Relaxed structures from a DFT study of Al on Si's site next to interstitial Li in SiO2 (P3221)

They can include metastable forms and reference structures, such as a clean host or a free molecule. Learned potentials proposed many of the starting structures, and made any amorphous part.

A periodic cell (AlLiO96Si47), relaxed in HSEsol:
145
Lattice="-12.3311 4.2716 0 -2.4662 -12.8149 0 7.3987 4.2716 10.8366" pbc="T T T"
Si -13.501 -6.312 0.021
Si -8.517 -6.317 0.013
Si -3.669 -6.209 0.024
Si -1.168 -2.017 0.006
Si -8.565 2.243 0.015
O -12.02 -6.11 0.634
O -2.188 -5.987 0.637
O -9.588 -1.809 0.634
O -4.65 -10.337 0.666
O -7.09 -6.037 0.679
O -4.668 -1.776 0.665
O -12.062 2.511 0.676
O -7.124 2.47 0.681
O -9.553 -6.798 1.139
O -12.078 -2.493 1.118
O -7.129 -2.523 1.118
O -2.198 -2.499 1.144
O -4.649 1.741 1.129
O -9.602 1.762 1.147
O -2.179 -11.024 1.189
O -4.614 -6.648 1.262
Si -3.634 -10.793 1.824
Si -11.005 -6.573 1.789
Si -1.195 -6.502 1.784
Si -8.561 -2.269 1.795
Si -3.641 -2.256 1.805
Si -11.039 2.02 1.815
Si -6.078 2.003 1.812
Si -6.085 -6.48 1.858
O -1.7 -7.881 2.432
O -11.509 -7.941 2.458
O -6.589 -7.865 2.493
O -9.084 -3.629 2.467
O -4.153 -3.619 2.48
O 0.772 -3.618 2.476
O -6.583 0.647 2.51
O -1.666 0.649 2.488
O -10.927 -5.436 2.919
O -1.082 -5.393 2.945
O -8.465 -1.121 2.912
O -3.536 -1.124 2.947
O -5.97 3.153 2.931
O -3.556 -9.656 2.959
O -6.064 -5.351 3.005
O 1.392 -1.126 2.959
Si -7.522 -8.535 3.616
Si -2.604 -8.529 3.594
Si -10.022 -4.296 3.594
Si -0.143 -4.282 3.621
Si -5.081 -4.248 3.634
Si -7.552 -0.002 3.618
Si -2.601 -0.006 3.618
Si -9.991 4.266 3.608
O -11.009 -3.197 4.224
O -8.47 -7.432 4.295
O -3.522 -7.402 4.272
O -1.063 -3.169 4.327
O -5.989 -3.108 4.298
O -8.511 1.12 4.254
O -3.531 1.116 4.294
O 1.423 1.143 4.253
O -1.652 -9.175 4.722
O 0.802 -4.952 4.733
O -9.094 -4.931 4.743
O -4.115 3.63 4.748
O -4.138 -4.902 4.763
O -1.668 -0.658 4.757
O -6.66 -0.645 4.793
O -9.073 3.624 4.759
Si -8.571 -6.287 5.424
Si -3.625 -6.277 5.413
Si 1.289 -6.342 5.375
Si -1.154 -2.015 5.442
Si -8.573 2.243 5.406
Si -3.614 2.263 5.418
Si 1.328 2.274 5.391
Si -6.135 -2.008 5.458
O -9.572 -1.895 5.974
O -7.115 2.463 6.036
O -7.126 -6.027 6.077
O -2.19 -6.03 6.089
O 0.276 -1.76 6.121
O -4.692 -1.736 6.13
O -2.167 2.499 6.077
O 2.762 2.51 6.071
O -4.656 -6.773 6.542
O 0.272 -6.791 6.541
O 0.301 1.792 6.535
O -7.134 -2.535 6.592
O -2.198 -2.455 6.594
O 2.748 -2.492 6.566
O -4.629 1.809 6.577
O -7.119 6.045 6.576
Si -6.093 -6.515 7.208
Si -1.157 -6.525 7.218
Si -8.618 -2.327 7.206
Si -3.644 -2.232 7.236
Si -6.102 2.026 7.202
Si -1.128 2.043 7.209
Si 3.761 2 7.228
Si 1.318 -2.25 7.252
O -9.117 -3.743 7.805
O -1.671 -7.888 7.893
O 0.812 -3.633 7.886
O 3.243 0.618 7.862
O -6.503 0.666 7.929
O -1.621 0.668 7.898
O -4.132 4.933 7.876
O -4.135 -3.571 7.954
O 3.686 -5.504 8.339
O -6.03 3.199 8.309
O -5.974 -5.395 8.352
O -1.051 -5.397 8.359
O 1.401 -1.132 8.405
O -3.559 -1.048 8.367
O 3.824 3.092 8.408
O -1.053 3.154 8.365
Si 2.318 -8.582 9.011
Si -0.106 -4.287 9.029
Al 4.628 -4.275 9.035
Li -5.12 0 9.038
Si -2.511 0.003 9.036
Si 2.321 0.024 9.042
Si -5.075 4.28 9
Si -0.132 4.286 9.038
Si -5.072 -4.279 9.061
O 1.369 1.179 9.638
O 1.407 -7.438 9.677
O -6.04 -3.208 9.747
O -1.035 -3.154 9.694
O 3.7 -3.035 9.732
O -3.559 1.053 9.709
O -5.983 5.389 9.713
O -1.083 5.398 9.696
O -6.503 -0.676 10.14
O -4.127 3.58 10.104
O -4.123 -4.926 10.186
O 0.8 -4.941 10.18
O -1.626 -0.67 10.172
O 5.726 3.615 10.162
O 0.783 3.652 10.199
O 3.221 -0.526 10.253
Si 1.315 -6.317 10.825
Si -3.639 2.247 10.832
Si 1.295 2.264 10.824
